Computed values

- solid Pd(C8H5F3NO)2 (C8H5F3NO has SMILES [O-]C(=Cc1ccccn1)C(F)(F)F), molecular crystal, space group P-1, 2 formula units per primitive cell: rev-vdW-DF2 mean Pd-O bond length 1.994 Å, mean Pd-N bond length 2.075 Å, shortest intermolecular C-H contact 2.58 Å, shortest intermolecular F-H contact 2.39 Å, shortest intermolecular C-C contact 3.49 Å, shortest intermolecular Pd-C contact 3.28 Å